compound, space group, case, method, remark, result, measured
MoWN, No. 119, -, PET-OMAD-S (machine-learned potential), -, volume 11.9 Å³/atom, -
LuYLa2O6, No. 6, "ε_[100] = +1.5%, uniaxial", PBE, -, mean electron mass 1.45 m_e, -
Ni9LaMg2, No. 166, +0.5% isotropic strain within the (0001) plane, PBEsol, doubtful, spin polarisation near the Fermi level -22.08 %, -
Pd2Fe, No. 164, -, MS2, -, density of states within about 0.2 eV of the Fermi level 0.740 states/eV per atom; mean Fermi velocity 4.644 10⁵ m/s; spin polarisation near the Fermi level -62.02 %; largest spin moment on one atom 3.191 μB, -
Al2Cu5Rh, No. 166, -, PET-OMat-S (machine-learned potential), -, volume 12.7 Å³/atom, -
VTaCdO6, No. 2, "P-1-ordered, unlike-pair fraction 33%", r²SCAN, doubtful: it includes the strain energy of another functional's geometry, energy relative to the Cm order -13.15 meV/atom, -
Ga2SeS, No. 186, -, LDA, -, volume 22.2 Å³/atom, -
anatase-type SnO2, I41/amd, -, PBEsol, -, lowest optical phonon at the zone centre (negative if imaginary) 144.3 cm⁻¹; mean electronic relative permittivity 4.183; long-wavelength refractive index (mean over directions) 2.045, "SnO2 (rutile, P42/mnm): electronic permittivity = 3.92 (low temperature); SnO2 (tetragonal, P42/mnm): refractive index = 1.996 (at 589 nm)"